Computed values

the gas-phase dissociative ionization e⁻ + Ti(SiMe3)Cl3 → TiCl3 + SiMe3⁺ + 2 e⁻ was studied in B2GP-PLYP-D3(BJ)//ωB97X-D3(BJ) (remark: not checked against measurements), where its thermodynamic threshold energy at 0 K equals 8.25 eV. Within r²SCAN-D4//ωB97X-D3(BJ), the dissociative (e,2e) reaction of gas-phase TiCl3(NCO) leading to neutral TiCl2(NCO) and the Cl⁺ ion (remark: not checked against measurements) is found to have a thermodynamic threshold energy at 0 K of 17.25 eV. Within RPBE//rev-vdW-DF2, adsorbed BO on Rh(111) (remark: the same calculation in rev-vdW-DF2 missed its lab check) is found to have an E_form (ref. BH3(g), H2O(g), H2(g)) of -1.71 eV. the anatase polymorph of TiO2 ((112)-oriented film under 0% biaxial strain, space group I41/amd, axes of the ideal anatase cell with a ≤ b) was studied in DFT (LDA) (remark: not checked against measurements), where its unit cell parameter a equals 3.742 Å, its cell length b equals 3.742 Å, its c equals 9.462 Å and its formula unit volume Vfu equals 33.13 Å3. an isolated neutral P–W atom pair (ΔE = E_pair − ΣE_atom, lowest electronic state identified) was studied in scalar-relativistic ωB97M-V (remark: not checked against measurements; lacks spin-orbit coupling, which matters here), where its energy relative to the separated atoms at R = 0.9 Å equals 192.9 eV, its energy relative to the separated atoms at R = 1 Å equals 120.9 eV, its energy relative to the separated atoms at R = 1.1 Å equals 76.39 eV, its energy relative to the separated atoms at R = 1.2 Å equals 48.56 eV, its energy relative to the separated atoms at R = 1.3 Å equals 30.15 eV and its energy relative to the separated atoms at R = 1.4 Å equals 18.05 eV. gaseous RhF (name: rhodium monofluoride) was studied in ωB97M-V//ωB97X-D3(BJ) (remark: not checked against measurements), where its vertical IE equals 9.29 eV, its first adiabatic ionization energy equals 9.17 eV and its EA_v equals 0.97 eV. Within rev-vdW-DF2//PBE0-D3(BJ), the gas-phase reaction Cu(P(CH3)3)(acac) → Cu(acac) + P(CH3)3 (acac: acetylacetonate) (remark: not checked against measurements) is found to have a ΔH_298K of reaction of 175.6 kJ/mol. Within r²SCAN+rVV10, a single ruthenium adatom on the clean (001) face of tetragonal W2N isostructural with β-Mo2N (remark: this method missed its lab check on metal adatoms; the adatom is metastable, as it's lower once it enters or rearranges the surface; the slab's magnetism may be an artefact; the surface is metastable, as it has a lower form) is found to have an adatom adsorption energy, E_ads = E(slab+atom) − E(slab) − E(atom) of -5.659 eV. Within scalar-relativistic r²SCAN, an isolated pair of neutral Ag atoms (lowest electronic state found, relative to the separate atoms) (remark: not checked against measurements) is found to have an energy relative to the separated atoms at R = 0.35 Å of 8611.0 eV, an energy relative to the separated atoms at R = 0.4 Å of 5916.5 eV, an energy relative to the separated atoms at R = 0.45 Å of 4253.4 eV, an energy relative to the separated atoms at R = 0.5 Å of 3155.2 eV, an energy relative to the separated atoms at R = 0.6 Å of 1800.9 eV and an energy relative to the separated atoms at R = 0.7 Å of 1026.3 eV. Within ωB97X-D3(BJ), gaseous TeMe(NHMe)⁻ (doublet, anion of: methyl(methylamido)tellurium) (remark: the ion is at best metastable) is found to have a vibrational zero-point energy of 2.388 eV. Within HSE06 on r²SCAN geometries, an In atom (bonded to 5 O and 1 H; to 6 O without the defect; 2.18 Å from the defect) at an O vacancy holding two H (charge +2; as one H on metal and a hydroxyl; the missing O was bonded to 3 In and 1 Zn; nearest metals In at 2.0 Å, In at 2.3 Å, In at 2.4 Å, Zn at 2.4 Å and Zn at 3.0 Å) in amorphous InGaZnO4 (remark: such values missed their lab check, which had only other elements; a learned potential made the glass) is found to have a ¹¹⁵In quadrupolar coupling constant C_Q of 213 MHz. The Ta-O pair (Ta on Al's site and interstitial O) in Al (Fm-3m) (108-site supercell) was studied in RPBE on rescaled r²SCAN geometries (remark: not checked against measurements; takes r2SCAN's k-mesh correction, which is too large for this functional; the interaction reaches far, so further shells and periodic images may matter; only an order of magnitude, with no vibrational entropy), where its log₁₀ K_pair at 100 °C (dilute-limit equilibrium ratio of pair concentration to the product of isolated-solute concentrations, all per host atom) equals 2.6 and its log₁₀ K_pair at 400 °C (dilute-limit equilibrium ratio of pair concentration to the product of isolated-solute concentrations, all per host atom) equals 1.9. an isolated neutral Al–Zn atom pair (ΔE = E_pair − ΣE_atom, lowest electronic state identified) was studied in scalar-relativistic ωB97M-V (remark: not checked against measurements), where its energy relative to the separated atoms at R = 0.2 Å equals 7450.3 eV, its energy relative to the separated atoms at R = 0.25 Å equals 4716.9 eV, its energy relative to the separated atoms at R = 0.3 Å equals 3082.7 eV, its energy relative to the separated atoms at R = 0.35 Å equals 2089.8 eV, its energy relative to the separated atoms at R = 0.4 Å equals 1457.6 eV and its energy relative to the separated atoms at R = 0.45 Å equals 1044.9 eV. The etch step (*Si)3SiBr + HBr(g) → (*Si)2SiBr2 + *SiH (HBr breaking the Si-Si back bond) on H/Si(111) at a coverage of one H on every top-layer Si atom (1.15 nm² slab model) was studied in transition-state theory on r²SCAN+rVV10 (remark: this method missed its lab check on barriers; a higher saddle may lie on the way; a lower path may exist; other bonds change too), where its log10(r/s⁻¹) for barrier crossing per vacant site from the gas at 1 Torr and 25 °C equals -28.2, its log10(r/s⁻¹) for barrier crossing per vacant site from the gas at 1 Torr and 250 °C equals -15.0, its log10(r/s⁻¹) for barrier crossing per vacant site from the gas at 1 Torr and 600 °C equals -7.9, its base-10 logarithm of the first-order rate constant in s⁻¹ for reaction of the adsorbed reactant at 25 °C equals -21.4 and its base-10 logarithm of the first-order rate constant in s⁻¹ for reaction of the adsorbed reactant at 250 °C equals -7.2. Within TASK on r²SCAN geometries, the P-4m2 phase of Si3Ge with arsenic substituted for 3.12% of its germanium atoms (3.8×10²⁰ dopants per cm³) (ordered alloy, periodically repeated neutral dopants, lattice constants fixed at the undoped r2SCAN values, no SOC) (remark: not checked against measurements) is found to have a dopant-induced VB edge shift (host-core reference) of -0.029 eV, a Bloch spectral weight of the VB edge of 99 %, an As-projected weight of the valence-band edge of 0.6 %, a CBM shift upon doping, with host-core alignment of -0.106 eV, an unfolded spectral weight of the conduction band minimum of 92 % and an As-projected weight of the conduction-band edge of 5.1 %. Within CCSD(T)//ωB97X-D3(BJ), electron-induced heterolytic cleavage of gas-phase MnS into the Mn cation and the S anion (remark: not checked against measurements) is found to have a thermodynamic threshold energy at 0 K of 8.17 eV. the gas-phase abstraction pathway from MoCl4 + H to MoCl3 + HCl was studied in ωB97M-V//ωB97X-D3(BJ) (remark: this method missed its lab check on activation energies), where its quartet-path enthalpy barrier at 298 K measured from the separated reactants equals -9.3 kJ/mol. Within HISS, a Si dangling bond (backed by three O) near the interface of SiO2 on Si(001) under 1.5% biaxial compression (depth in a-SiO2 = 3.3 Å, relative to interface 2) (remark: one site in one model; the same calculation in HSE06 missed its lab check) is found to have a disproportionation energy U_eff for 2 D^q → D^(q+1) + D^(q−1), q = 0 of 1.61 eV. Within transition-state theory on optB88-vdW//r²SCAN+rVV10, the reaction O-H* + Ta(NMe2)5 → O-Ta(NMe2)4* + HNMe2 (Ta(NMe2)5 = pentakis(dimethylamido)tantalum) on a-Al2O3 (7.2 OH/nm²) (1.11 nm² slab cell, gas phase at 10 Pa) (remark: r2SCAN+rVV10 missed its lab check on sticking probabilities; crowded by its periodic images; includes a rearrangement of the surface; one patch of a glass that a learned potential made; other bonds change too; the slab has a lower form) is found to have an Ea(from adsorbed state, 250 °C) in the Arrhenius rate law of 0.26 eV and a lg(k/s⁻¹) for the reaction starting from the adsorbed state, 250 °C of 12.7. Within scalar-relativistic Hartree-Fock, an isolated neutral P–Zn atom pair (lowest unrestricted SCF solution located) (remark: unlike r2SCAN's) is found to have a number of excess majority-spin electrons at a distance of 1.8 Å of 3 and a number of excess majority-spin electrons at a distance of 2 Å of 3. The reaction Mo(C6H6)2 → C12H11Mo* + H* (by C-H scission) on clean cobalt (0001) surface (0.84 nm² slab cell, gas phase at 10 Pa) was studied in transition-state theory on optB88-vdW//r²SCAN+rVV10 (remark: r2SCAN+rVV10 missed its lab check on sticking probabilities; a higher saddle may lie on the way; crowded by its periodic images), where its log10 of the reverse rate constant in s⁻¹ at 250 °C equals 7.8. Within rev-vdW-DF2, a parallel bilayer of MoSe2 sliding from AbA BcB to AbA CaC stacking (under a vertical pressure of 8 GPa, sites lettered from the bottom, anions in capitals) (remark: the same calculation in r2SCAN+rVV10 missed its lab check; sensitive to the choice of valence shells) is found to have a width of a shear domain wall in the Frenkel–Kontorova model of 1.89 nm. An O atom (bonded to 2 Ga and 2 Zn; 2.86 Å from the defect) at an O vacancy holding two H (charge +2; as one H on metal and a hydroxyl; the missing O was bonded to 1 In, 2 Ga and 1 Zn; nearest metals Ga at 1.7 Å, Ga at 2.2 Å, In at 2.4 Å, Zn at 2.5 Å and Zn at 3.6 Å) in a-In–Ga–Zn–O with cation ratio In:Ga:Zn = 1:2:1 was studied in DFT (r2SCAN) (remark: not checked against measurements; a learned potential made the glass; without the cell's charged background, about 0.2 eV higher per unit of positive charge; with the core hole its sign may differ), where its O 1s XPS binding energy shift (initial-state approximation) referenced to the mean of all O sites in the defect-free film equals -0.21 eV and its O 1s binding energy shift in the initial-state approximation, relative to the same atom without the defect equals -0.22 eV. Within optB88-vdW on rev-vdW-DF2 geometries, an ordered monolayer of the sulfonic acid C18H38O3S (R-SO3H → RSO3* + ½ H2, R = octadecyl) on bare Cu(111) substrate (molecules packed at 3.64 per nm², 1 to a cell) (remark: not checked against measurements; noisy by about 0.05 eV) is found to have a work function Φ of the uncoated substrate of 5.10 eV.